First-principles data

r2SCAN run on anatase hafnium(IV) oxide finished: weighted surface energy γ̄ (Wulff shape) = 1.14 J/m^2, flatness of the equilibrium crystal shape = 1, elongation of the Wulff shape = 1.26, sphericity (Wulff construction) = 0.88, nanoparticle formation energy (size 5 nm) = -3.632 eV atom⁻¹
r2SCAN run on tetragonal Ba2TaO4 (100) surface (I4/mmm, tetragonal) finished: work function = 2.47 eV
r2SCAN run on hexagonal Zr2CSb2 (P63/mmc, hexagonal) finished: formation energy per atom = -0.68 eV atom⁻¹
r²SCAN+U+rVV10 run on TiV2O7 (C2/c), (10-1) surface finished: valence band maximum below the vacuum level = 7.96 eV
r²SCAN+rVV10 run on monoclinic KNaZn2H2Te2 (P21/m, monoclinic) finished: shear modulus = 11 GPa, Young's modulus = 26 GPa
r²SCAN+rVV10 run on In2SbAs (P212121) finished: bulk elastic modulus = 27 GPa
r²SCAN+rVV10 run on tetragonal KRhTe (P4/nmm, tetragonal) (remark: the magnetic order is undecided) finished: largest atom-resolved magnetic moment = 0.49 μ_B, magnetisation μ0M = 0.00 T, absolute value of the spin polarization at EF = 0.00 %, min(E_non-FM) − EFM = -1 meV per magnetic atom
HSE06 run on monoclinic VO2 (vanadium(IV) oxide) (P21/c, monoclinic) finished: theoretical smallest valence-to-conduction band separation at the same k-point = 2.03 eV
r2SCAN run on orthorhombic FeCoB (112) surface (Ima2, orthorhombic) finished: surface formation energy = 2.60 J/m^2
r²SCAN+rVV10 run on orthorhombic In4GaTe5 (Cmcm, orthorhombic) finished: magnetic moment = 0.00 μB/atom
r2SCAN run on trigonal InSiAsO6 (10-11) surface (P312, trigonal) (remark: may be polar) finished: surface formation energy = 1.31 J/m^2
r2SCAN run on Li5W3O11(OH) (P-1) finished: shear modulus = 15 GPa, Young's modulus = 40 GPa
r2SCAN run on triclinic LuWO4Cl (100) surface (P-1, triclinic) (remark: perhaps lowered by a distortion) finished: surface formation energy = 0.66 J/m^2
r2SCAN run on tetragonal Ni2Pt (I4/mmm, tetragonal) (remark: the magnetic order is undecided) finished: largest atom-resolved magnetic moment = 0.88 μ_B, magnetisation μ0M = 0.57 T, absolute value of the spin polarization at EF = 67 %, min(E_non-FM) − EFM = 3 meV per magnetic atom
r2SCAN run on TlZr3N5 (Cmcm) finished: magnetic moment = 0.00 μB/atom
r2SCAN run on Li2NiMn3O8 (P4332), (111) surface (remark: may be polar) finished: surface formation energy = 1.67 J/m^2
r2SCAN run on tetragonal CoCuBe2 (P4/mmm, tetragonal) finished: magnetic moment = 0.00 μB/atom
r2SCAN run on orthorhombic Cu2HgGeTe2S2 (Fmm2, orthorhombic) finished: bulk elastic modulus = 58 GPa
r2SCAN run on cubic Co7Al (331) surface (Fm-3m, cubic) finished: surface formation energy = 2.60 J/m^2
HSE06 run on cubic Dy3ScS6 (Ia-3, cubic) (remark: 4f levels left out) finished: theoretical band gap = 2.99 eV
r²SCAN+U run on trigonal Mn2Cr5SbO12 (01-13) surface (P-3m1, trigonal) (remark: may be polar) finished: surface formation energy = 1.51 J/m^2
r2SCAN run on tetragonal MgPt2Zn (213) surface (I4/mmm, tetragonal) finished: work function = 4.31 eV
r2SCAN run on tetragonal DySe2 (dysprosium diselenide) (P4/nmm, tetragonal) finished: elongation of the Wulff shape = 1.13, flatness of the equilibrium crystal shape = 1, weighted surface energy γ̄ (Wulff shape) = 0.46 J/m^2, nanoparticle formation energy (size 5 nm) = -1.709 eV atom⁻¹, sphericity (Wulff construction) = 0.87, area fraction of {001} facets in the Wulff shape = 18 %
r2SCAN run on hexagonal Ti5MoGa3 (P63/mcm, hexagonal) finished: largest atom-resolved magnetic moment = 0.88 μ_B, magnetisation μ0M = 0.09 T, absolute value of the spin polarization at EF = 32 %, min(E_non-FM) − EFM = 8 meV per magnetic atom